DFT results

GGA-PBEsol gives cubic Au1 N1 Ni3 in #221 a formation energy of -0.09 eV/atom. r²SCAN predicts that hexagonal Cu3 In1 in #194 has a formation energy of -0.01 eV/atom. r²SCAN predicts that monoclinic Ga2 In5 N7 in #4 has a formation energy of -0.24 eV/atom. r²SCAN predicts that ZnB6N6 in Pmm2 has a formation energy of -1.20 eV/atom. HSE predicts that orthorhombic SrHfO₃ in #62 has a formation energy of -3.46 eV/atom. As measured, it has a formation enthalpy of -426.26 kcal/mol, or -3.6969 eV/atom (298 K). r²SCAN predicts that tetragonal B2 Co1 Cr2 in #127 has a formation energy of -0.31 eV/atom. r²SCAN+U predicts that TiSnO4 in Pmma has a formation energy of -2.57 eV/atom. r²SCAN+rVV10 predicts that tetragonal Ba4 La1 S5 in #87 has a formation energy of -2.42 eV/atom. r²SCAN+rVV10 gives SrCaBe2O4 in I-4 a formation energy of -2.90 eV/atom. r²SCAN gives monoclinic Bi2 C2 K2 O13 Rb2 Si2 in #5 a formation energy of -2.07 eV/atom. r²SCANh gives Cu16Ga7SnB8PS31 in P1 a formation energy of -0.56 eV/atom. r²SCAN gives trigonal H1 Ti3 in #164 a formation energy of -0.15 eV/atom. r²SCAN predicts that orthorhombic Co4 Ge2 Hf1 Sc2 Si2 in #71 has a formation energy of -0.65 eV/atom. r²SCAN predicts that rhombohedral Bi2 C2 Ti3 in #166 has a formation energy of -0.68 eV/atom. GGA-PBEsol gives CaCu2O4 in Ccce a formation energy of -1.28 eV/atom. r²SCAN gives tetragonal ordered Na₀.₈₇₅Li₀.₁₂₅ in #123 a formation energy of 0.01 eV/atom. r²SCAN predicts that monoclinic As1 Cs3 O1 in #8 has a formation energy of -0.98 eV/atom. vdW-DF3-opt2 predicts that BiSe2 in C2/m has a formation energy of -0.29 eV/atom. revTPSS gives monoclinic Hf4 K1 N9 Nb2 in #12 a formation energy of -1.30 eV/atom. r²SCAN predicts that monoclinic Al3 Cu1 La4 O12 in #14 has a formation energy of -3.27 eV/atom. r²SCAN gives monoclinic Bi11 Pd6 Tl1 in #8 a formation energy of -0.19 eV/atom. r²SCAN+U predicts that Ra2CePtO6 in P63/mmc has a formation energy of -2.62 eV/atom. GGA-PBEsol predicts that tetragonal Al1 Na1 Ru3 Te1 Ti3 in #119 has a formation energy of -0.70 eV/atom. HSE predicts that orthorhombic Mg3 O16 Ru1 S4 in #63 has a formation energy of -1.78 eV/atom. r²SCAN+rVV10 gives monoclinic Cl10 Hf1 W3 in #12 a formation energy of -1.37 eV/atom. r²SCAN gives tetragonal Fe3 Ni4 Zn1 in #123 a formation energy of -0.11 eV/atom. rev-vdW-DF2 gives tetragonal Mo3 Nb4 Te1 Ti1 in #129 a formation energy of -0.20 eV/atom. r²SCAN+rVV10 predicts that KPtGa4Ge2 in R-3m has a formation energy of -0.31 eV/atom. r²SCAN+rVV10 predicts that monoclinic Ag2 F3 Nb3 O7 in #9 has a formation energy of -2.50 eV/atom. r²SCAN predicts that tetragonal K3 N8 Si2 W2 in #81 has a formation energy of -0.77 eV/atom. r²SCAN+rVV10 predicts that trigonal Hf2 Pd1 Te4 in #156 has a formation energy of -0.75 eV/atom. r²SCAN gives orthorhombic Al1 Au2 In1 Th1 in #62 a formation energy of -0.63 eV/atom.